Computed values

Br3 F1 H2 Sc2 (P3m1) by MVS -> calculated direct band gap 3.514 eV